Relaxed structures from a DFT study of Ga on Al's site near the interface of Al2O3 on GaN(0001)

They can include metastable forms and reference structures, such as a clean host or a free molecule. Learned potentials proposed many of the starting structures, and made any amorphous part.

A periodic cell (Al51Ga76H4N75O79, charge -1, net moment 1 μB), relaxed in r2SCAN:
285
Lattice="11.4785 0 0 -0.4415 11.47 0 -0.3313 -0.3754 23.6772" pbc="T T T"
N 7.87 5.497 0.028
N 0.798 10.088 0.025
N 8.747 2.457 0.102
N 2.531 4.005 0.077
N 10.961 4.786 0.117
N 6.971 8.552 0.144
N 6.547 0.173 0.222
N 0.343 1.688 0.18
N 4.755 6.263 0.163
N 1.692 7.062 0.241
N 3.914 9.365 0.182
N 10.054 7.833 0.279
N 9.163 10.886 0.274
Ga 5.168 1.485 0.672
Ga 2.164 2.193 0.701
Ga 7.362 3.738 0.672
Ga 2.551 10.627 0.739
Ga 8.307 0.731 0.845
Ga 10.482 3.008 0.764
Ga 4.319 4.467 0.75
Ga 1.231 5.244 0.799
Ga 9.583 6.004 0.798
Ga 6.563 6.748 0.77
Ga 3.488 7.573 0.814
Ga 0.35 8.357 0.827
Ga 5.678 9.828 0.823
Ga 10.973 11.339 0.792
Ga 8.692 9.081 0.881
N 5.192 1.444 2.656
N 2.118 2.202 2.667
N 10.508 2.973 2.713
N 7.401 3.73 2.667
N 4.313 4.49 2.707
N 1.233 5.265 2.737
N 9.618 6.016 2.745
N 6.537 6.787 2.725
N 3.443 7.563 2.748
N 2.546 10.623 2.7
N 10.959 11.375 2.732
N 8.294 0.692 2.77
N 0.36 8.331 2.76
N 8.729 9.091 2.801
N 5.655 9.856 2.756
Ga 3.438 0.937 3.339
Ga 5.646 3.216 3.332
Ga 6.514 0.186 3.365
Ga 0.359 1.698 3.356
Ga 8.732 2.485 3.367
Ga 2.554 3.976 3.358
Ga 10.947 4.749 3.384
Ga 7.846 5.498 3.359
Ga 4.768 6.273 3.356
Ga 1.679 7.045 3.391
Ga 10.065 7.803 3.387
Ga 6.962 8.568 3.403
Ga 3.875 9.358 3.368
Ga 0.802 10.113 3.398
Ga 9.185 10.884 3.395
N 6.523 0.18 5.313
N 3.43 0.934 5.298
N 0.352 1.691 5.313
N 8.744 2.468 5.322
N 5.649 3.222 5.291
N 2.545 3.981 5.315
N 10.947 4.746 5.336
N 7.853 5.514 5.309
N 4.764 6.287 5.308
N 1.669 7.04 5.337
N 10.067 7.805 5.336
N 6.971 8.585 5.344
N 3.872 9.354 5.319
N 0.789 10.104 5.341
N 9.189 10.879 5.341
Ga 5.191 1.446 5.947
Ga 4.319 4.497 5.926
Ga 6.535 6.792 5.949
Ga 3.437 7.564 5.949
Ga -0.083 -0.085 5.988
Ga 8.293 0.68 5.96
Ga 2.109 2.199 5.97
Ga 10.513 2.961 5.977
Ga 7.411 3.735 5.952
Ga 1.23 5.257 5.985
Ga 9.616 6.021 5.964
Ga 0.35 8.318 5.984
Ga 8.75 9.089 5.971
Ga 5.639 9.868 5.957
Ga 2.55 10.627 5.971
N -0.072 -0.097 7.945
N 8.294 0.668 7.914
N 5.178 1.45 7.895
N 2.1 2.198 7.932
N 10.52 2.95 7.939
N 7.416 3.737 7.903
N 4.316 4.509 7.872
N 9.61 6.018 7.915
N 6.543 6.811 7.894
N 3.429 7.571 7.899
N 0.35 8.31 7.938
N 8.767 9.088 7.921
N 5.634 9.881 7.906
N 2.537 10.627 7.921
N 1.22 5.257 7.957
Ga 8.739 2.45 8.54
Ga 5.637 3.232 8.506
Ga 2.573 3.975 8.542
Ga 4.77 6.298 8.487
Ga 6.98 8.614 8.511
Ga 3.866 9.36 8.537
Ga 6.513 0.202 8.555
Ga 3.426 0.93 8.579
Ga 0.352 1.669 8.623
Ga 10.909 4.745 8.577
Ga 7.846 5.526 8.555
Ga 1.68 7.052 8.572
Ga 10.068 7.785 8.58
Ga 0.793 10.081 8.605
Ga 9.195 10.878 8.571
N 5.633 3.254 10.436
N 4.782 6.32 10.413
N 6.99 8.664 10.446
N 6.488 0.249 10.507
N 3.403 0.925 10.538
N 8.741 2.45 10.482
N 2.604 3.972 10.508
N 7.817 5.532 10.521
N 10.07 7.751 10.536
N 3.856 9.373 10.481
N 9.216 10.885 10.519
N 0.348 1.636 10.624
N 10.878 4.742 10.557
N 1.7 7.025 10.56
N 0.804 10.018 10.572
Ga 7.395 3.719 11.049
Ga 1.226 5.212 11.001
Ga 10.477 2.927 11.137
Ga 4.377 4.558 11.071
Ga 6.512 6.868 11.063
Ga 3.489 7.585 11.086
Ga 8.775 9.108 11.08
Ga 5.635 9.921 11.056
Ga 8.282 0.666 11.174
Ga 5.146 1.522 11.172
Ga 2.124 2.211 11.199
Ga 0.342 8.235 11.242
Ga 2.54 10.612 11.196
Ga 9.538 6.018 11.272
Ga -0.511 11.273 11.279
H 8.314 0.611 12.709
O 1.111 5.024 12.84
O 6.578 7.383 12.832
O 7.317 3.373 12.879
O 4.769 4.783 12.921
O 3.873 7.507 12.894
O 9.069 8.962 12.915
O 5.34 9.992 12.877
O 4.788 1.944 12.952
O 1.834 2.444 13.048
O 10.396 3 13.085
O 9.026 6.132 13.138
O -0.257 10.719 13.077
O 2.562 10.851 13.085
O 0.215 7.85 13.156
Al 5.605 3.318 13.742
Al 8.136 7.672 13.653
Al 0.511 3.585 13.786
Al 5.293 8.377 13.801
Al 8.73 2.904 13.88
Al 4.018 6.068 13.924
Al 0.834 6.379 13.93
Al 4.171 10.89 13.929
Al 10.564 9.204 14.044
Al 1.129 11.171 14.266
Al 2.848 2.411 14.524
O 8.645 1.334 14.75
O -0.293 5.241 14.827
O 2.416 6.205 14.773
Al 9.336 5.738 14.91
O 6.965 8.619 14.851
O 5.527 0.466 15.011
O 4.117 3.607 15.001
O 4.244 9.417 14.968
O 5.08 6.858 15.063
O 9.649 7.624 15.106
O 0.408 0.792 15.155
O 3.032 0.759 15.226
O 6.643 2.979 15.231
O 8.978 4.014 15.185
O 0.712 9.636 15.156
O 9.438 10.244 15.203
Al 10.137 0.499 15.354
O 1.355 3.151 15.363
Al 7.016 1.174 15.588
O 7.525 5.935 15.651
Al 7.963 9.635 15.941
Al 6.504 7.315 16.122
Al 7.464 4.217 16.291
Al 4.489 0.839 16.498
Al 2.407 6.474 16.526
Al 0.62 1.96 16.626
Al -0.173 5.043 16.628
O 7.25 11.088 16.555
Al 4.353 3.96 16.729
Al 4.085 9.152 16.658
O 10.321 1.412 16.841
O 2.623 8.188 16.881
Ga 0.984 9.172 16.886
O 9.722 5.822 16.96
O 0.746 6.447 16.954
Al 9.617 7.608 17.021
O 7.966 8.265 17.08
O 6.142 1.435 17.205
O 3.815 2.368 17.288
O 5.929 4.521 17.374
O 3.242 5.206 17.42
O 5.342 8.057 17.35
O 10.716 8.937 17.448
O -0.042 3.528 17.502
O 3.97 10.748 17.452
O 8.506 3.812 17.773
Al 9.574 2.457 18.019
Al 7.146 0.367 18.076
O 1.49 1.378 18.106
O 1.607 9.89 18.545
Al 9.064 5.356 18.695
O 8.492 1.192 18.754
Al 3.328 2.333 18.985
O 9.699 7.221 19.004
Al 5.082 7.675 19.064
Al 10.251 9.296 19.149
Al 1.522 0.003 19.235
Al 5.902 4.641 19.203
O 5.893 10.799 19.247
O 2.136 3.672 19.335
O -0.634 11.011 19.336
Al 0.313 3.461 19.383
O 10.716 4.956 19.435
Al 2.938 5.315 19.374
O 4.658 6.011 19.419
O 3.761 8.804 19.436
O 8.665 10.129 19.35
Al 4.072 10.651 19.353
O 10.565 2.19 19.506
O 1.691 6.636 19.475
O 3.398 0.621 19.602
Al 9.854 0.499 19.677
O 4.817 3.277 19.671
O 7.544 5.21 19.703
Al 1.957 8.437 19.66
Al -0.183 6.659 19.803
O 6.507 8.095 19.935
Al 7.098 9.696 19.869
O 0.125 8.492 20.066
O 1.581 -0.262 21.15
O 6.737 2.089 21.332
O 0.543 3.623 21.303
O 3.056 5.127 21.297
O 3.975 10.625 21.318
O 9.317 0.627 21.407
O 3.409 2.292 21.546
O 5.814 4.774 21.523
O 10.79 6.313 21.545
O 2.043 8.657 21.473
Al 5.247 2.942 21.565
O 8.97 3.856 21.571
O 7.236 9.762 21.636
Al 3.172 0.464 21.683
Al 7.611 5.132 21.652
O 8.029 6.921 21.718
O 4.835 7.641 21.739
O 10.024 9.261 21.71
Al 0.482 9.6 21.763
Al 8.351 2.133 21.895
Al 2.238 3.643 21.873
Al 10.615 4.517 21.916
Al 6.637 8.067 21.889
Al 4.484 5.895 21.982
Al 3.672 9.005 22.008
Al 9.638 7.522 22.133
Al 8.764 10.477 22.138
H -0.007 1.291 22.836
H 6.251 -0.231 22.878
H 1.357 6.713 22.898
N 3.101 0.512 23.646
N 5.267 2.867 23.639

A periodic cell (Al51Ga76H4N75O79, charge -2), relaxed in r2SCAN:
285
Lattice="11.4785 0 0 -0.4415 11.47 0 -0.3313 -0.3754 23.6772" pbc="T T T"
N 3.485 0.926 0.02
N 5.656 3.261 0.021
N 11.006 4.818 0.048
N 7.921 5.516 0.048
N 8.796 2.468 0.105
N 2.563 4.027 0.113
N 7.024 8.561 0.139
N 3.941 9.381 0.123
N 0.845 10.155 0.11
N 6.586 0.187 0.218
N 0.386 1.718 0.199
N 4.797 6.274 0.181
N 1.728 7.092 0.233
N 10.121 7.859 0.225
N 9.216 10.894 0.255
Ga 5.218 1.506 0.691
Ga 2.204 2.216 0.721
Ga 10.528 3.053 0.727
Ga 7.419 3.755 0.674
Ga 9.646 6.032 0.748
Ga 2.623 10.655 0.746
Ga 8.354 0.737 0.82
Ga 4.356 4.485 0.758
Ga 1.252 5.274 0.772
Ga 6.605 6.762 0.758
Ga 3.529 7.6 0.782
Ga 0.395 8.391 0.814
Ga 8.748 9.085 0.844
Ga 5.705 9.831 0.77
Ga 11.001 11.384 0.818
N 5.227 1.455 2.682
N 2.147 2.216 2.692
N 10.541 2.994 2.699
N 7.439 3.74 2.68
N 4.343 4.501 2.724
N 1.26 5.283 2.727
N 9.656 6.036 2.72
N 6.567 6.799 2.724
N 3.473 7.581 2.735
N 5.682 9.868 2.728
N 2.587 10.641 2.716
N 8.326 0.702 2.759
N 0.39 8.353 2.757
N 8.765 9.103 2.781
N 10.984 11.401 2.756
Ga 5.68 3.23 3.334
Ga 7.884 5.515 3.335
Ga 4.795 6.288 3.34
Ga 6.547 0.191 3.355
Ga 3.47 0.953 3.351
Ga 0.384 1.725 3.363
Ga 8.771 2.494 3.356
Ga 2.578 3.995 3.354
Ga 10.975 4.766 3.364
Ga 1.708 7.061 3.372
Ga 10.096 7.817 3.369
Ga 6.99 8.584 3.372
Ga 3.91 9.37 3.357
Ga 0.835 10.133 3.39
Ga 9.21 10.895 3.385
N 6.542 0.186 5.312
N 3.446 0.946 5.314
N 0.37 1.706 5.324
N 8.77 2.472 5.322
N 5.666 3.228 5.299
N 2.56 3.988 5.315
N 10.965 4.75 5.32
N 7.872 5.521 5.291
N 4.778 6.294 5.297
N 1.686 7.049 5.323
N 10.081 7.814 5.323
N 6.98 8.596 5.322
N 3.889 9.366 5.311
N 0.808 10.12 5.338
N 9.205 10.891 5.334
Ga 7.432 3.742 5.941
Ga 4.332 4.505 5.923
Ga 9.634 6.021 5.94
Ga 6.55 6.799 5.928
Ga 3.455 7.575 5.933
Ga 8.756 9.102 5.947
Ga -0.069 -0.073 5.987
Ga 8.309 0.686 5.963
Ga 5.21 1.45 5.956
Ga 2.125 2.21 5.988
Ga 10.533 2.972 5.989
Ga 1.243 5.264 5.973
Ga 0.366 8.331 5.966
Ga 5.651 9.875 5.955
Ga 2.569 10.636 5.977
N -0.069 -0.088 7.943
N 8.299 0.667 7.92
N 5.184 1.444 7.907
N 7.425 3.734 7.888
N 4.313 4.507 7.867
N 1.224 5.253 7.934
N 9.618 6 7.881
N 6.545 6.807 7.871
N 3.438 7.578 7.874
N 0.352 8.319 7.915
N 8.751 9.103 7.888
N 5.625 9.881 7.904
N 2.545 10.633 7.928
N 2.104 2.201 7.954
N 10.537 2.953 7.956
Ga 8.75 2.453 8.541
Ga 5.643 3.236 8.501
Ga 7.854 5.526 8.541
Ga 4.767 6.3 8.479
Ga 1.689 7.046 8.538
Ga 10.046 7.783 8.512
Ga 6.969 8.609 8.496
Ga 6.516 0.193 8.573
Ga 3.428 0.934 8.611
Ga 2.568 3.986 8.569
Ga 10.924 4.758 8.599
Ga 3.858 9.353 8.559
Ga 0.796 10.092 8.6
Ga 9.206 10.876 8.579
Ga 0.36 1.662 8.664
N 5.637 3.252 10.419
N 4.756 6.314 10.393
N 10.006 7.747 10.42
N 6.951 8.642 10.42
N 6.484 0.22 10.53
N 8.75 2.447 10.475
N 2.581 3.989 10.527
N 7.817 5.528 10.489
N 1.699 7.023 10.481
N 3.825 9.349 10.507
N 9.223 10.867 10.53
N 3.39 0.929 10.572
N 10.893 4.757 10.577
N 0.799 10.027 10.558
N 0.349 1.612 10.675
Ga 7.402 3.725 11.035
Ga 6.488 6.837 11.043
Ga 8.735 9.076 11.038
Ga 4.371 4.554 11.077
Ga 1.229 5.262 11.095
Ga 3.454 7.544 11.132
Ga 0.297 8.213 11.085
Ga 5.611 9.882 11.083
Ga 8.291 0.658 11.171
Ga 5.152 1.523 11.182
Ga 10.486 2.936 11.152
Ga 2.524 10.61 11.241
Ga 2.119 2.237 11.267
Ga 9.538 6.045 11.293
Ga -0.508 11.217 11.368
H 8.36 0.625 12.704
O 6.451 7.306 12.807
O -0.063 7.665 12.791
O 4.823 1.982 12.93
O 7.335 3.358 12.858
O 4.767 4.771 12.895
O 1.186 5.209 12.935
O 8.915 8.886 12.855
O 5.254 9.849 12.889
O 3.698 7.337 12.952
O 1.805 2.606 13.087
O 10.391 3.074 13.071
O 8.902 6.045 13.089
O 2.541 10.878 13.146
O -0.198 10.542 13.172
Al 5.636 3.349 13.676
Al 7.99 7.598 13.651
Al 0.452 3.795 13.819
Al 5.145 8.202 13.834
Al 8.743 2.876 13.854
Al 10.442 8.927 13.95
Al 4.15 10.745 13.958
Al 3.838 5.859 14.078
Al 0.762 6.664 14.071
Al 1.579 -0.226 14.4
Al 2.719 2.593 14.623
O 8.583 1.316 14.736
O -0.365 5.292 14.815
O 6.813 8.561 14.844
Al 9.224 5.705 14.906
O 5.436 0.399 14.995
O 3.944 3.895 14.996
O 2.29 6.221 15.001
O 9.327 7.565 15.014
O 0.313 8.133 15.037
O 4.098 9.296 14.992
O 0.291 0.85 15.083
O 4.994 6.754 15.069
O 9.379 10.161 15.122
O 6.505 2.961 15.223
O 8.913 3.96 15.178
O 2.935 0.958 15.275
Al 10.047 0.413 15.356
O 1.203 3.247 15.424
Al 6.939 1.128 15.561
O 7.404 5.862 15.616
Al 7.892 9.557 15.89
Al 6.399 7.26 16.133
Al 7.398 4.174 16.286
Ga 0.86 9.401 16.269
Al 4.419 0.86 16.491
O 7.213 11.047 16.507
Al 0.513 1.915 16.628
Al -0.257 4.939 16.59
Al 4.307 4.091 16.739
Al 3.905 9.112 16.705
Al 2.205 6.514 16.752
O 10.25 1.26 16.882
O 9.645 5.773 16.852
Al 9.542 7.577 17.018
O 2.408 8.238 17.101
O 7.862 8.216 17.072
O 6.098 1.396 17.175
O 3.823 2.462 17.261
O 10.637 8.973 17.29
O 5.907 4.543 17.389
O 0.639 6.148 17.411
O 5.214 8.017 17.36
O 3.903 10.756 17.423
O -0.237 3.424 17.489
O 3.254 5.297 17.521
O 8.444 3.761 17.764
Al 9.534 2.409 18.013
Al 7.078 0.304 18.055
O 1.418 1.465 18.136
Al 9.06 5.304 18.672
O 8.432 1.132 18.755
O 9.655 7.074 18.88
Al 3.412 2.435 18.981
Al 10.355 9.382 18.977
O 1.984 10.123 19.049
Al 5.11 7.657 19.094
Al 5.94 4.641 19.205
O 5.831 10.721 19.214
Al 1.558 0.134 19.333
Al 0.332 3.356 19.346
O 2.164 3.693 19.348
Al 3.805 10.606 19.33
O -0.571 11.042 19.327
Al 2.986 5.331 19.437
O 8.722 10.103 19.354
O 10.51 2.149 19.522
O 10.696 4.84 19.491
O 4.73 5.99 19.51
Al -0.098 6.595 19.504
Al 9.842 0.46 19.65
O 1.806 6.63 19.593
Al 1.941 8.449 19.647
O 3.815 8.701 19.639
O 3.413 0.814 19.676
O 4.876 3.296 19.706
O 7.566 5.172 19.725
O 0.129 8.4 19.731
Al 7.11 9.694 19.833
O 6.563 8.07 19.935
O 1.53 -0.045 21.301
O 0.59 3.543 21.306
O 3.907 10.664 21.319
O 9.348 0.614 21.404
O 6.766 2.074 21.388
O 3.108 5.115 21.354
O 10.883 6.33 21.435
O 1.933 8.712 21.507
Al 5.297 2.962 21.604
O 8.999 3.852 21.583
O 5.874 4.766 21.598
Al 7.666 5.137 21.648
O 7.315 9.745 21.614
Al 3.208 0.552 21.706
O 3.499 2.359 21.666
O 8.114 6.925 21.718
O 10.189 9.296 21.702
Al 10.669 4.547 21.765
O 4.896 7.639 21.793
Al 8.399 2.13 21.883
Al 2.269 3.65 21.899
Al 6.7 8.059 21.864
Al 3.652 8.992 21.882
Al 0.541 9.783 21.879
Al 4.544 5.899 21.984
Al 9.765 7.525 22.043
Al 8.845 10.458 22.104
H 6.277 -0.192 22.872
H 0.068 1.305 22.854
H 1.37 6.753 22.889

A periodic cell (Al51Ga76H4N75O79, charge -2), relaxed in r2SCAN:
285
Lattice="11.4785 0 0 -0.4415 11.47 0 -0.3313 -0.3754 23.6772" pbc="T T T"
N 3.481 0.905 0.022
N 5.652 3.242 0.025
N 11.004 4.8 0.04
N 8.795 2.445 0.103
N 2.563 4.008 0.118
N 7.918 5.496 0.051
N 7.023 8.542 0.132
N 3.935 9.357 0.116
N 0.842 10.141 0.122
N 6.583 0.168 0.211
N 0.383 1.702 0.198
N 4.795 6.255 0.189
N 1.725 7.076 0.231
N 10.12 7.841 0.218
N 9.213 10.87 0.253
Ga 5.215 1.487 0.688
Ga 2.201 2.199 0.72
Ga 10.525 3.04 0.721
Ga 7.418 3.735 0.671
Ga 9.647 6.015 0.742
Ga 2.624 10.635 0.747
Ga 8.351 0.716 0.813
Ga 4.354 4.469 0.762
Ga 1.248 5.258 0.764
Ga 6.603 6.746 0.759
Ga 3.525 7.582 0.783
Ga 0.39 8.374 0.813
Ga 8.745 9.063 0.84
Ga 5.7 9.811 0.758
Ga 10.995 11.371 0.818
N 5.224 1.453 2.678
N 2.144 2.215 2.691
N 10.537 2.995 2.695
N 7.435 3.739 2.677
N 4.339 4.5 2.727
N 1.255 5.283 2.723
N 9.652 6.034 2.716
N 6.564 6.796 2.724
N 3.469 7.577 2.736
N 5.679 9.862 2.721
N 2.585 10.636 2.716
N 8.322 0.697 2.753
N 0.387 8.349 2.756
N 8.762 9.098 2.777
N 10.979 11.399 2.755
Ga 6.541 0.187 3.344
Ga 3.467 0.951 3.344
Ga 8.765 2.493 3.343
Ga 5.676 3.23 3.33
Ga 2.574 3.998 3.349
Ga 7.883 5.514 3.334
Ga 4.792 6.288 3.341
Ga 0.379 1.726 3.354
Ga 10.972 4.77 3.361
Ga 1.705 7.06 3.371
Ga 10.092 7.814 3.366
Ga 6.987 8.582 3.369
Ga 3.908 9.366 3.356
Ga 0.831 10.131 3.384
Ga 9.205 10.891 3.38
N 6.534 0.196 5.3
N 3.442 0.96 5.304
N 0.364 1.722 5.314
N 8.76 2.488 5.307
N 5.66 3.244 5.295
N 2.555 4.009 5.311
N 10.96 4.771 5.32
N 7.869 5.537 5.293
N 4.775 6.31 5.301
N 1.683 7.063 5.324
N 10.079 7.825 5.319
N 6.98 8.607 5.321
N 3.886 9.374 5.311
N 0.804 10.129 5.333
N 9.199 10.899 5.331
Ga 8.3 0.703 5.942
Ga 5.205 1.465 5.944
Ga 7.425 3.758 5.934
Ga 4.327 4.522 5.922
Ga 9.628 6.042 5.948
Ga 6.546 6.813 5.93
Ga 3.449 7.587 5.941
Ga 8.757 9.107 5.947
Ga 5.65 9.886 5.947
Ga -0.072 -0.058 5.971
Ga 2.123 2.231 5.968
Ga 10.522 2.991 5.967
Ga 1.239 5.283 5.976
Ga 0.361 8.342 5.964
Ga 2.566 10.65 5.964
N -0.073 -0.055 7.926
N 8.284 0.702 7.893
N 5.178 1.475 7.893
N 2.104 2.243 7.927
N 10.517 2.991 7.927
N 7.415 3.766 7.883
N 4.308 4.54 7.868
N 1.218 5.29 7.943
N 9.611 6.042 7.895
N 6.541 6.835 7.876
N 3.429 7.602 7.888
N 0.347 8.341 7.913
N 8.758 9.114 7.892
N 5.627 9.904 7.895
N 2.542 10.662 7.913
Ga 8.737 2.484 8.529
Ga 5.635 3.265 8.496
Ga 7.846 5.553 8.545
Ga 4.768 6.328 8.489
Ga 6.972 8.638 8.5
Ga 3.859 9.386 8.546
Ga 9.186 10.907 8.531
Ga 6.509 0.221 8.553
Ga 3.418 0.969 8.585
Ga 0.355 1.719 8.608
Ga 2.564 4.021 8.565
Ga 10.913 4.786 8.585
Ga 1.676 7.084 8.564
Ga 10.061 7.812 8.555
Ga 0.793 10.115 8.58
N 5.62 3.289 10.414
N 4.767 6.354 10.409
N 6.965 8.688 10.427
N 6.474 0.259 10.505
N 3.375 0.981 10.54
N 8.73 2.488 10.464
N 2.574 4.04 10.532
N 7.807 5.558 10.498
N 1.68 7.079 10.526
N 10.042 7.782 10.491
N 3.827 9.399 10.491
N 0.785 10.073 10.529
N 9.189 10.918 10.464
N 0.346 1.715 10.593
N 10.877 4.793 10.555
Ga 8.752 9.136 11.042
Ga 10.463 2.985 11.14
Ga 7.377 3.753 11.05
Ga 4.367 4.591 11.084
Ga 1.207 5.299 11.083
Ga 6.503 6.887 11.066
Ga 3.46 7.601 11.115
Ga 5.611 9.93 11.077
Ga -0.095 -0.111 11.175
Ga 8.274 0.699 11.151
Ga 5.142 1.551 11.161
Ga 0.312 8.284 11.204
Ga 2.51 10.662 11.198
Ga 2.11 2.283 11.25
Ga 9.524 6.055 11.284
H 8.346 0.651 12.684
O 6.559 7.386 12.822
O 4.822 1.953 12.913
O 7.288 3.392 12.869
O 4.726 4.775 12.921
O 1.051 5.255 12.912
O 3.774 7.428 12.923
O 9.019 8.998 12.866
O 5.266 9.923 12.89
O -0.337 10.948 12.963
O 1.787 2.616 13.093
O 10.358 3.088 13.057
O 8.993 6.122 13.107
O 0.135 7.999 13.064
O 2.513 10.929 13.082
Al 5.565 3.319 13.74
Al 8.124 7.691 13.676
Al 0.426 3.787 13.828
Al 5.227 8.293 13.829
Al 8.697 2.891 13.853
Al 10.543 9.442 13.864
Al 4.101 10.79 13.941
Al 3.911 5.983 14.004
Al 1.492 -0.112 14.246
Al 0.768 6.621 14.152
Al 2.696 2.55 14.647
O 8.561 1.337 14.744
O -0.365 5.244 14.85
Al 9.236 5.711 14.939
O 2.387 6.071 14.948
O 6.861 8.609 14.856
O 5.398 0.419 15.009
O 4.051 3.67 15.013
O 5.047 6.817 15.031
O 4.083 9.326 14.975
O 0.526 9.868 15.014
O 0.247 0.953 15.076
O 9.341 7.549 15.119
O 9.329 10.247 15.093
O 6.547 2.938 15.237
O 8.904 3.974 15.172
O 2.863 0.877 15.26
Al 10.023 0.482 15.365
O 1.221 3.268 15.454
Al 6.917 1.124 15.584
O 7.409 5.864 15.713
Al 7.912 9.585 15.927
Ga 0.586 8.341 16.038
Al 6.409 7.289 16.14
Al 7.412 4.153 16.311
Al 4.389 0.805 16.51
O 7.2 11.061 16.527
Al -0.245 4.863 16.611
Al 0.501 1.888 16.657
Al 2.262 6.364 16.722
Al 3.864 9.066 16.681
Al 4.346 3.961 16.75
O 10.239 1.187 16.944
O 9.672 5.706 16.895
Al 9.412 7.483 17.08
O 2.425 8.107 17.082
O 7.803 8.248 17.123
O 6.06 1.369 17.202
O 10.583 8.817 17.246
O 3.779 2.371 17.293
O 5.92 4.451 17.411
O 5.186 7.992 17.355
O 3.865 10.701 17.421
O -0.266 3.357 17.514
O 3.307 5.186 17.518
O 0.728 5.969 17.483
O 8.45 3.704 17.781
Al 7.053 0.289 18.081
Al 9.526 2.353 18.052
O 1.391 1.435 18.174
Al 9.063 5.218 18.713
O 8.41 1.093 18.799
O 9.614 6.979 18.919
Al 10.381 9.339 18.921
Al 3.415 2.389 19.02
Al 5.096 7.617 19.088
O 1.982 10.071 19.06
Al 5.936 4.596 19.215
O 5.823 10.663 19.209
Al 1.56 0.083 19.342
O 8.736 10.046 19.311
Al 3.795 10.55 19.335
O -0.564 10.985 19.308
Al 0.343 3.274 19.365
O 2.165 3.644 19.374
Al 2.991 5.279 19.445
O 10.697 4.76 19.541
O 4.729 5.948 19.509
Al -0.095 6.522 19.524
Al 9.841 0.395 19.648
O 10.503 2.087 19.555
O 1.817 6.579 19.632
Al 1.929 8.396 19.65
O 3.408 0.762 19.689
O 4.876 3.253 19.722
O 7.561 5.108 19.744
O 0.121 8.325 19.67
O 3.805 8.652 19.664
Al 7.124 9.633 19.798
O 6.556 8.017 19.925
O 1.521 -0.071 21.305
O 0.592 3.479 21.327
O 3.901 10.624 21.325
O 9.347 0.563 21.404
O 6.759 2.031 21.401
O 3.118 5.069 21.364
O 10.892 6.297 21.437
O 1.907 8.681 21.509
Al 5.296 2.929 21.618
O 8.993 3.812 21.59
O 5.871 4.732 21.61
O 7.334 9.696 21.584
Al 3.207 0.515 21.708
O 3.499 2.319 21.668
Al 10.669 4.505 21.743
Al 7.662 5.1 21.659
O 8.115 6.889 21.717
O 10.204 9.263 21.697
O 4.895 7.604 21.799
Al 8.399 2.088 21.877
Al 2.271 3.611 21.906
Al 6.7 8.023 21.853
Al 3.639 8.95 21.869
Al 0.539 9.768 21.901
Al 4.544 5.866 21.993
Al 9.767 7.493 22.034
Al 8.849 10.414 22.104
H 6.27 -0.205 22.865
H 0.066 1.293 22.853
H 1.367 6.74 22.887
